First-principles data

HSE06 with independent particles predicts that NaLa2BiSeS (P-3m1) (wavelength: 248) has an absorption coefficient α at λ = 248 nm from the HSE06 band structure of 74.37 per μm and an ion-clamped IPA dielectric constant computed on HSE06 bands of 8.89.